Calculated properties

With transition-state theory on rev-vdW-DF2//r2SCAN+rVV10, we obtain for tris(dimethylamino)(methyl)silane adsorbed on methyl-functionalized amorphous SiO2 (model of SiOCH) with 2.8 Si-CH3/nm² and 1.4 OH/nm² (1.45 nm² of surface per supercell) (remark: not checked against measurements; one patch of a glass that a learned potential made; the slab may have a lower form) an activation energy for molecular desorption from the Arrhenius equation at 250 °C of 0.73 eV, a lg(k_des/s⁻¹), molecular desorption, T = 150 °C of 9.7, a lg(k_des/s⁻¹), molecular desorption, T = 250 °C of 11.4 and a lg(k_des/s⁻¹), molecular desorption, T = 350 °C of 12.5.

Calculations on (cyclopentadienyl)tris(dimethylamido)hafnium adsorbed on a full inhibitor layer of 1,2,4-triazole (bound by triazole → C2H3N3*; 3.8 per nm²) on Ru(0001) (clean surface) (1.57 nm² of surface per supercell) with transition-state theory on r2SCAN+rVV10 (remark: not checked against measurements; with estimated vibrations) yield an activation energy for molecular desorption from the Arrhenius equation at 250 °C of 0.87 eV, a log10 of the pre-exponential factor for molecular desorption in s⁻¹ at 250 °C of 19.1, a lg(k_des/s⁻¹), molecular desorption, T = 150 °C of 8.8, a lg(k_des/s⁻¹), molecular desorption, T = 250 °C of 10.8 and a lg(k_des/s⁻¹), molecular desorption, T = 350 °C of 12.1.

With transition-state theory on optB88-vdW//r2SCAN+rVV10, we obtain for HfCl4 adsorbed on a full inhibitor layer of dichlorodimethylsilane (bound by SiMe2Cl2 → SiC2H6* + 2 Cl*; 2.0 per nm²) on W(110) (clean surface) (1.48 nm² of surface per supercell) (remark: not checked against measurements; the inhibitors move aside, over an unknown barrier; with estimated vibrations) an activation energy for molecular desorption from the Arrhenius equation at 250 °C of 1.09 eV, a lg(k_des/s⁻¹), molecular desorption, T = 150 °C of 5.3, a lg(k_des/s⁻¹), molecular desorption, T = 250 °C of 7.8 and a lg(k_des/s⁻¹), molecular desorption, T = 350 °C of 9.5.

Calculations on tricarbonyl(trimethylenemethane)ruthenium adsorbed on a full inhibitor layer of acetylacetone (enol) (bound by Hacac + NH2* → C5H7O2* + NH3; 3.4 per nm²), less one molecule per cell, on a-Si3N4 surface bearing 4.3 NH2 groups and 4.3 NH groups per nm² (1.16 nm² of surface per supercell) with transition-state theory on r2SCAN+rVV10 (remark: not checked against measurements; one patch of a glass that a learned potential made; the slab has a lower form; with estimated vibrations) yield an activation energy for molecular desorption from the Arrhenius equation at 250 °C of 0.55 eV, a log10 of the pre-exponential factor for molecular desorption in s⁻¹ at 250 °C of 17.6, a lg(k_des/s⁻¹), molecular desorption, T = 150 °C of 11.0 and a lg(k_des/s⁻¹), molecular desorption, T = 250 °C of 12.3.

With transition-state theory on HSE06-D3(BJ)//r2SCAN+rVV10, we obtain for MoCl5 adsorbed on a full inhibitor layer of ethanethiol (bound by EtSH + OH* → C2H5S* + H2O; 4.5 per nm²) on a-Al2O3 with a surface OH coverage of 7.2 per nm² (1.11 nm² of surface per supercell) (remark: not checked against measurements; one patch of a glass that a learned potential made; the slab has a lower form; with estimated vibrations) an activation energy for molecular desorption from the Arrhenius equation at 400 °C of 1.21 eV, a lg(k_des/s⁻¹), molecular desorption, T = 250 °C of 7.7, a lg(k_des/s⁻¹), molecular desorption, T = 400 °C of 10.4 and a lg(k_des/s⁻¹), molecular desorption, T = 550 °C of 12.0.

With transition-state theory on rev-vdW-DF2//r2SCAN+rVV10, we obtain for bis(ethylcyclopentadienyl)ruthenium adsorbed on a full inhibitor layer of 1,2,4-triazole (bound by triazole → C2H2N3* + ½ H2; 5.6 per nm²) on bare (100) face of TiN (1.78 nm² of surface per supercell) (remark: not checked against measurements; with estimated vibrations) an activation energy for molecular desorption from the Arrhenius equation at 250 °C of 0.83 eV, a lg(k_des/s⁻¹), molecular desorption, T = 150 °C of 8.4, a lg(k_des/s⁻¹), molecular desorption, T = 250 °C of 10.3 and a lg(k_des/s⁻¹), molecular desorption, T = 350 °C of 11.5.